Simulation summary

With r²SCAN on HSE06 geometries, we obtain for Si on Ga's site next to interstitial N in wurtzite GaN (space group P63mc) (charge +1, spin 1/2, about Cs symmetry, nucleus: N with 1 N at 1.35 Å, 1 Si at 1.69 Å and 1 Ga at 1.94 Å, part of the defect, 1.35 Å from the atom with the most spin) a ¹⁴N quadrupole coupling constant e²qQ/h of -5.27 MHz and an atomic spin population (Voronoi partitioning) of 0.152 electrons. With PBEsol on HSE06 geometries, we obtain for the Si(N)-Al(Si) complex in β-Si3N4 (space group P6_3/m, hexagonal) (charge +1, spin 1/2, on the N site with 3 Si at a mean 1.73 Å, about C1 symmetry, nucleus: N with 2 Si at 1.70 to 1.71 Å and 1 Al at 1.78 Å, 2.94 Å from the atom with the most spin) (remark: this charge is never the stable one; the sign means little, as η is near 1) a ¹⁴N quadrupole coupling constant e²qQ/h of 1.14 MHz. With r²SCAN on HSE06 geometries, we obtain for the Na(Zn)-N(O) complex in wurtzite ZnO (space group P6_3mc, hexagonal) (charge -1, spin 1/2, about C3v symmetry, nucleus: N with 3 Zn at 1.93 Å and 1 Na at 2.30 Å, part of the defect and with the most spin) a ¹⁴N quadrupole coupling constant e²qQ/h of 4.82 MHz and an atomic spin population (Voronoi partitioning) of 0.827 electrons. Calculations on the Si(Al)-Mg(Al) complex in wurtzite AlN (charge +1, spin 1/2, about C1 symmetry, nucleus: N with 3 Al at 1.90 to 1.91 Å and 1 Mg at 2.24 Å, with the most spin) with r²SCAN on HSE06 geometries yield a ¹⁴N quadrupole coupling constant e²qQ/h of 4.16 MHz and an atomic spin population (Voronoi partitioning) of 0.540 electrons. Calculations on the V(N)-Mg(B) complex in zinc blende BN (charge -1, spin 1/2, about Cs symmetry, nucleus: N with 4 B at 1.54 to 1.58 Å, 1.54 Å from the atom with the most spin, mean of 2 alike) with r²SCAN on HSE06 geometries yield a ¹⁴N quadrupole coupling constant e²qQ/h of 0.19 MHz and an atomic spin population (Voronoi partitioning) of 0.027 electrons. With r²SCAN on HSE06 geometries, we obtain for the Na(Mg)-N(O) complex in B1 MgO (charge 0, spin 1, about C2v symmetry, nucleus: N with 5 Mg at 2.19 to 2.22 Å and 1 Na at 2.24 Å, part of the defect and with the most spin) a ¹⁴N quadrupole coupling constant e²qQ/h of -6.88 MHz and an atomic spin population (Voronoi partitioning) of 1.501 electrons. Calculations on the H(i)-N(O) complex in theta-Al2O3 (charge -1, spin 1/2, on the O site with 3 Al at a mean 1.83 Å, about Cs symmetry, nucleus: N with 1 H at 1.09 Å and 3 Al at 1.80 to 1.91 Å, part of the defect, 1.09 Å from the atom with the most spin) with r²SCAN on HSE06 geometries (remark: this charge is never the stable one) yield a ¹⁴N quadrupole coupling constant e²qQ/h of 1.87 MHz and an atomic spin population (Voronoi partitioning) of 0.124 electrons. With r²SCAN on HSE06 geometries, we obtain for the Si(Hf)-N(O) complex in o-HfO2 (space group Pca2_1, orthorhombic) (charge 0, spin 1/2, on the O site with 3 Hf at a mean 2.10 Å, about C1 symmetry, nucleus: N with 1 Si at 1.83 Å and 2 Hf at 2.24 to 2.29 Å, part of the defect and with the most spin) (remark: this charge is never the stable one; the electron may be partly the host's own) a ¹⁴N quadrupole coupling constant e²qQ/h of 4.77 MHz and an atomic spin population (Voronoi partitioning) of 0.833 electrons.